harmonic transition-state theory on RPBE//rev-vdW-DF2 predicts that the reaction Ru(cyclo[CH2CHCHCHCHCH])(cymene)* → Ru(cymene)* + cyclo[CH2CHCHCHCHCH]* on Ru(0001) (cymene: p-cymene) (remark: the barrier may be far too high, as the path may not begin at the reactant's lowest pose; no saddle, as the path falls straight to the products) has a base-10 logarithm of the forward reaction rate constant in s⁻¹ at 200 °C of 10.8, a base-10 logarithm of the forward reaction rate constant in s⁻¹ at 300 °C of 11.3, a base-10 logarithm of the forward reaction rate constant in s⁻¹ at 400 °C of 11.6 and a log10 of the backward rate constant in site⁻¹ s⁻¹ at 300 °C and unit coverages of -5.1. harmonic transition-state theory on r2SCAN+rVV10//rev-vdW-DF2 gives the dissociation of adsorbed SiH2Cl into adsorbed SiHCl and H on Mo(111) (remark: the same calculation in rev-vdW-DF2 missed its lab check on barriers; only an estimate, as no saddle converged; a reactant or product has no intact minimum; further bonds break past the saddle) a base-10 logarithm of the forward reaction rate constant in s⁻¹ at 200 °C of 11.0, a base-10 logarithm of the forward reaction rate constant in s⁻¹ at 300 °C of 11.5 and a base-10 logarithm of the forward reaction rate constant in s⁻¹ at 400 °C of 11.8.